First-principles data

Within HSE06 on r2SCAN+rVV10 geometries, wurtzite AlN ((0001) film at +2% biaxial strain) (remark: this method missed its lab check) is found to have a calculated electronic band gap of 5.20 eV.
A C atom (bonded to 3 H and Si; one of 3 alike) of gaseous (dimethylamino)trimethylsilane (SiMe3(NMe2)) (isolated molecule) was studied in r2SCAN on r2SCAN+rVV10 geometries, where its Bader charge on C in the ground state equals -0.65 e, its final-state partial charge on C from Bader analysis, including the charge of the core hole equals -1.35 e and its spread of initial-state C 1s binding-energy shifts over like sites (maximum minus minimum) equals 0.08 eV.
Within HSE06 ΔSCF on r2SCAN+rVV10 geometries, a surface O atom (bonded to 4 Hf; 2.8 Å below the adsorbate-free surface's top heavy atom) beside reacted H2O (split into OH (on Hf) and H (on O)) on bare monoclinic HfO2(001) (coverage 0.95 per nm²) (remark: its lab check passed, but had no case like this; the surface is metastable, as it has a lower form; other products may be lower) is found to have a BE(O 1s) relative to E_vac of the surface prior to adsorption (single-line experimental calibration) of 536.31 eV and an E_B(O 1s) − E_B(substrate O 1s) of 0.26 eV.
The reaction Zn* + 2 F* + 2 SiI4(g) → Zn vacancy + ZnI2(g) + 2 SiFI3(g) at a top Zn atom (originally bonded to 4 F and 1 O) on fluorinated wurtzite ZnO(10-10), with 11.9 F per nm² (1.34 nm² cell) was studied in rev-vdW-DF2//r2SCAN+rVV10 (remark: r2SCAN+rVV10 missed its lab check on which materials etch; the surface is metastable, as it has a lower form), where its energy change of the overall reaction per etched atom equals -0.49 eV.
A surface Cu atom (bonded to 9 Cu, and to Si of the adsorbate; level with the adsorbate-free surface's top heavy atom; one of 3 alike) beside reacted SiCl2 (split into ClSi (on Cu) and Cl (on Cu)) on bare Cu(111) slab (surface coverage 1.14 nm⁻²) was studied in r2SCAN+rVV10 (remark: other products may be lower), where its minimum Cu–Cu bond length equals 2.47 angstrom, its largest bond length d(Cu–Cu) equals 2.65 angstrom and its distance from surface Cu to the bonded Si atom of the adsorbate equals 2.25 angstrom.
Within LAK on r2SCAN geometries, a Ga atom (bonded to 5 O; to 4 O without the defect; 2.91 Å from the defect) at interstitial H (charge -1; as H on metal; nearest metals Ga at 1.5 Å, Ga at 1.9 Å, Ga at 2.9 Å, Ga at 3.2 Å and Ga at 3.3 Å) in Ga2O3 in the amorphous phase (remark: such values missed their lab check; a learned potential made the glass; usually not the lowest form at this charge) is found to have a C_Q (e²qQ/h) of ⁷¹Ga of 11.5 MHz.
Cr on Ga's site in InGaZnO4 (P2/m) (with its cations ordered, net spin 2 μB at charge +1 and 3 μB at charge 0) was studied in HSE, where its mass-weighted structural difference ΔQ = (Σ m_i ΔR_i²)^½ between charge states +1 and 0 equals 2.93 amu^½ Å and its largest shift in atomic position between the relaxed +1 and 0 charge states equals 0.19 angstrom.
a t-Hf0.5Zr0.5O2 (101) slab in vacuum (P42/nmc, 6 cation layers) (indexed with a = 3.6 Å, b = 3.6 Å, c = 5.2 Å, alternating Hf/Zr layers, coverage of 2 H2O per 45 Å² surface cell on each side) was studied in r2SCAN+rVV10 (remark: not checked against measurements; sensitive to the arrangement of H), where its average bond length d_avg in cation layer 1 counted from the side where the vacuum level is higher equals 2.116 angstrom, its average bond length d_avg in cation layer 2 counted from the side where the vacuum level is higher equals 2.134 angstrom, its average bond length d_avg in cation layer 3 counted from the side where the vacuum level is higher equals 2.144 angstrom, its average bond length d_avg in cation layer 4 counted from the side where the vacuum level is higher equals 2.144 angstrom, its average bond length d_avg in cation layer 5 counted from the side where the vacuum level is higher equals 2.139 angstrom and its average bond length d_avg in cation layer 6 counted from the side where the vacuum level is higher equals 2.124 angstrom.
(Y, Ce)-codoped Hf0.5Zr0.5O2 in the antipolar Pbca structure (12.5% and 6.25% cation substitution, respectively, with compensating vacancies at 3.12% of O sites) (unstressed, disorder represented by a single Hf13Zr13Y4Ce2O62 quasirandom cell) was studied in r2SCAN+rVV10, where its ECN(Y) equals 6.7, its mean bond distance of Y to its bonded neighbours equals 2.277 angstrom, its ECN(Hf) equals 6.7, its mean bond distance of Hf to its bonded neighbours equals 2.130 angstrom, its ECN(Zr) equals 6.6 and its mean bond distance of Zr to its bonded neighbours equals 2.145 angstrom.
Within r²SCAN, an O atom (bonded to 1 In, 1 Ga and 2 Zn; 3.08 Å from the defect) at interstitial H (charge -1; as H on metal; nearest metals Zn at 1.7 Å, Ga at 1.7 Å, Zn at 2.8 Å, Zn at 2.9 Å and Ga at 3.1 Å) in amorphous phase of In-Ga-Zn-O with 5:1:3 cation stoichiometry (remark: not checked against measurements; a learned potential made the glass; usually not the lowest form at this charge; includes a lasting rearrangement of the glass; without the cell's charged background, about 0.2 eV higher per unit of positive charge; with the core hole its sign may differ) is found to have an initial-state oxygen 1s core-electron binding energy minus its mean value in the film without defects of 0.32 eV and a change in the atom's initial-state O 1s binding energy on introducing the defect of 0.14 eV.
Within rev-vdW-DF2//r2SCAN+rVV10, the reaction Ge-H* + Si2H6 → Ge-SiH2(SiH3)* + H2 on Si0.5Ge0.5(100)-(2×1), with one H on each dimer atom (1.22 nm² cell) (remark: not checked against measurements; one random arrangement of the alloy) is found to have a ΔE_r for forming the adsorbed products from the non-interacting reactants of -0.53 eV, an overall reaction energy, separated reactants to separated products of -0.50 eV and a by-product desorption energy of 0.03 eV.
Within r²SCAN, substitutional Cu on the Al sublattice at the L12 Al3Sc Σ11[1-10](113) STGB (areal solute density 1/1.11 nm⁻²) (remark: not checked against measurements) is found to have an impurity segregation energy at the most favourable site with respect to a substitutional lattice site in bulk Al3Sc (negative = exothermic) of 0.11 eV.
the dissociative attachment of a free electron to SeOF2 (gas phase, products SeF2⁻ and O) was studied in r2SCAN-D4//ωB97X-D3(BJ) (remark: not checked against measurements), where its thermochemical onset at 0 K equals 2.53 eV.
outward H diffusion at CoSi(100) (Co/Si termination) (from the preferred subsurface site in the top 2.15 Å to the preferred adsorption site, at 1.3 H atoms per nm², without tunneling) was studied in BEEF-vdW + harmonic transition-state theory on rescaled rev-vdW-DF2 geometries and vibrations (remark: not checked against measurements), where its rate constant at 200 °C expressed as log₁₀(k/s⁻¹) equals 11.7, its rate constant at 300 °C expressed as log₁₀(k/s⁻¹) equals 12.0 and its rate constant at 400 °C expressed as log₁₀(k/s⁻¹) equals 12.2.
Within a mean-field microkinetic model on optB88-vdW//rev-vdW-DF2 (worse than guessing on published processes), three-step thermal ALD of Ir on the Ir(111) surface with sequential IrCl(CO)3, CH3CH2I and H2 exposures (doses: 10 Pa for 2 s then 100 Pa for 10 s then 100 Pa for 10 s, with 5 s purges) (remark: this model missed its lab check; the model has no sink for the precursor's carbon, so any that stays limits growth) is found to have a T_min of the ALD window (scan range 50–400 °C) of 200 °C.
Within optB88-vdW//r2SCAN+rVV10, the reaction hexyne → C6H10(CH3)* (in which the surface's Si-C bond parts, with what it took from the surface in brackets; hexyne = 3-hexyne) on methylated amorphous SiO2 (a model of SiOCH), with 2.8 Si-CH3 and 1.4 OH per nm² (1.45 nm² cell) (remark: not checked against measurements; one patch of a glass that a learned potential made; the slab may have a lower form) is found to have a ΔE_r for forming the adsorbed products from the non-interacting reactants of -0.53 eV.
Within PBE0-D3(BJ)//ωB97X-D3(BJ), the gas-phase dissociative electron attachment e⁻ + GePhCl3 → GeCl3 + Ph⁻ (remark: not checked against measurements) is found to have a thermochemical onset at 0 K of 2.69 eV.
the surface reaction Zn(C2H5)2_ads → Zn(C2H5)_ads + C2H5_ads on Mo(110) with a Zn precoverage of 14.3 × 10¹⁴ atoms/cm² (lateral cell area: 1.12 nm²) was studied in harmonic transition-state theory on rev-vdW-DF2 (remark: this method missed its lab check on clean surfaces' barriers; may be too fast, as any rise to the separated fragments isn't counted), where its log10 k_fwd (s⁻¹) at 200 °C equals 10.7, its log10 k_fwd (s⁻¹) at 300 °C equals 10.9, its log10 k_fwd (s⁻¹) at 400 °C equals 11.1 and its log10 γ at 300 °C, γ = reaction probability per gas-surface collision equals -0.3.
Within r2SCAN-D4//ωB97X-D3(BJ), the gas-phase dissociative ionization e⁻ + ZnMe(NHMe) → Zn(NHMe) + CH3⁺ + 2 e⁻ (remark: not checked against measurements) is found to have a thermochemical onset at 0 K of 13.16 eV.
The Ga(C) defect in cubic diamond (C) (-1 charge state, 1 × 10²⁰ defects per cm³, excluding phonon scattering by free carriers) was studied in PBEsol (partly with r2SCAN force constants) + T-matrix and Boltzmann transport (remark: the same calculation in r2SCAN missed its lab check on dopants that give free carriers), where its mean phonon-defect scattering rate at 4 THz (mass perturbation only) equals 1.4 ns⁻¹, its mean phonon-defect scattering rate at 6 THz (mass perturbation only) equals 13 ns⁻¹, its mean phonon-defect scattering rate at 8 THz (mass perturbation only) equals 120 ns⁻¹, its mean phonon-defect scattering rate at 12 THz (mass perturbation only) equals 220 ns⁻¹, its mean phonon-defect scattering rate at 16 THz (mass perturbation only) equals 73 ns⁻¹ and its mean phonon-defect scattering rate at 24 THz (mass perturbation only) equals 78 ns⁻¹.
A Zn atom (neighbours O at 1.89, 1.90 and 2.12 Å; nearest metal In at 2.88 Å; 1.79 Å from the defect) at an O vacancy (charge +1; the missing O was bonded to 1 In and 2 Zn; nearest metals Zn at 1.8 Å, In at 2.0 Å, Zn at 2.3 Å, In at 3.1 Å and In at 3.6 Å) in amorphous InZnO_x (In/Zn = 5/1) was studied in HSE06 on r2SCAN geometries (remark: a learned potential made the glass; it may ionize in a larger cell; this form is never the stable one in HSE06), where its s-orbital spin population in the atom's PAW sphere equals 0.050 electrons, its l = 1 projected spin population in the atom's PAW augmentation sphere equals 0.054 electrons and its local d spin magnetization in the PAW sphere equals 0.006 electrons.
an isolated pair of neutral Xe and Ba atoms (lowest electronic state found, the interaction energy over the bare nuclei's repulsion) was studied in scalar-relativistic r2SCAN (remark: not checked against measurements), where its screening function Φ(R = 0.8 Å) equals 0.0150, its screening function Φ(R = 0.9 Å) equals 0.0110, its screening function Φ(R = 1 Å) equals 0.00819, its screening function Φ(R = 1.1 Å) equals 0.00625, its screening function Φ(R = 1.2 Å) equals 0.00487 and its screening function Φ(R = 1.3 Å) equals 0.00385.
Within r2SCAN+rVV10, polar orthorhombic (Pca21) ZrO2 with Y on 6.25% of the cation sites, Ti on 3.12% of the cation sites and compensating vacancies on 1.56% of the O sites (stress-free, one quasi-random Zr29Y2TiO63 cell) (remark: not checked against measurements) is found to have a unit-cell parameter a of 5.265 angstrom, a b lattice parameter of 5.081 angstrom and a unit-cell parameter c of 5.106 angstrom.
Within HSE06 + Boltzmann transport with a constant mean free path, AlPtZr (#190) (cell and coordinates from the r²SCAN meta-GGA) (remark: not checked against measurements) is found to have a [ρ(B) − ρ(0)]/ρ(0) (orbital, B ⊥ J, mean of three axes, Bλ = 100 T nm) of 2.0 %, a [ρ(B) − ρ(0)]/ρ(0) (orbital, B ⊥ J, mean of three axes, Bλ = 1000 T nm) of 66 %, an orbital Δρ/ρ (B ∥ I, three-axis average, Bℓ = 100 T nm) of 0.79 % and an orbital Δρ/ρ (B ∥ I, three-axis average, Bℓ = 1000 T nm) of 15 %.